First-principles data

1. Mn₂YLaAs₂Te₂(110) surface (Pmm2, orthorhombic): r2SCAN+rVV10 surface formation energy 1.16 J m-2
2. ordered InTe₀.₅S₂.₅ (P2₁/c, monoclinic): r2SCAN+rVV10 volume per atom 24.3 Å^3/atom
3. SnCr₂Te₅ (P3, trigonal): r2SCAN+rVV10 density 6.46 g/cm3, formation energy with respect to competing phases 26 meV atom⁻¹, cohesive energy (E_coh) 3.27 eV atom⁻¹, total density of states (TDOS) at E_F 0.30 per eV per atom
4. Na₂K₃SiP₃ (P2₁/c, monoclinic): r²SCAN magnetic moment 0.00 Bohr magnetons per atom
5. Al₂Ca₃As₄ (C2/c, monoclinic): HSE theoretical energy gap 1.69 eV
6. Sn₂ZrSe₆ (C2/c, monoclinic): r2SCAN+rVV10 volume per atom 28.2 Å^3/atom
7. InCuBiSe₄ (P6₃/mmc, hexagonal): r2SCAN+rVV10 density 6.69 g/cm3, formation energy with respect to competing phases 27 meV atom⁻¹, cohesive energy (E_coh) 3.31 eV atom⁻¹, total density of states (TDOS) at E_F 0.18 per eV per atom
8. Mn3GeTe (P4/nmm): HSE theoretical energy gap 0.86 eV